Computed values

ordered In0.6Al0.4Sb [I-4m2, no. 119] by r²SCAN -> average volume per atom 32.8 Å³ per atom
BeCd3Te4 [Cm, no. 8] by AM05 -> formation enthalpy -0.35 eV/atom